Simulation summary

DFT (r2SCAN) run on Lu3 O7 Ta1 in P-1 finished: Eg (r2SCAN, no SOC) = 3.80 eV